First-principles data

Task: estimate the GGA-PBEsol result for HfPdCo (I4mm).
Answer: N(E) within ~0.2 eV of E_F 0.952 states/eV per atom, average v_F 2.180 10⁵ m/s, DOS spin polarization near E_F -30.66 %, Hill shear modulus 46.96 GPa, VRH Young's modulus 129.1 GPa and elastic modulus C11 197.9 GPa